Simulation summary

Q: What does WC give for In substituting for Sn in SnWO5 in C2 (1 in 4)?
A: The net magnetic moment of the simulation cell (spin only) is 1 Bohr magnetons and the maximum spin magnetic moment on a single atom is 0.732 Bohr magnetons.